First-principles data

| Compound | Symmetry | Theory | Remark | Calculated electronic band gap [eV] |
|---|---|---|---|---|
| Bi1 Sb1 Sn1 Te1 | R3m, #160 | r²SCAN+rVV10 | without spin-orbit coupling | 0.14 |